Computed values

Compound & Space group & Case & Theory & Electron affinity [eV] & experiment \\
\hline
moganite (silicon(IV) oxide) & - & (001) face, 10.3 Å thick film & WC & 4.8 & SiO2 (phase not stated): electron affinity = 0.9 eV \\
Si$_{2}$Ge$_{2}$H & - & 2D slab, fluorine replacing the outermost hydrogen & DFT (LDA) & 7.0 & - \\
nickel sulphide(101) & P4$_{2}$/mmc & 8.5 Å thick film & hybrid DFT (HSE06) & 4.7 & - \\
ZrSnS4 & P2/m & sheet, 2 layers & PBE+D3(BJ) & 6.3 & - \\